| Formula | Space group | Functional | net magnetic moment μ [μB per atom] |
|---|---|---|---|
| LiNaO | P$\bar{6}$2m | r2SCAN meta-GGA | 0.00 |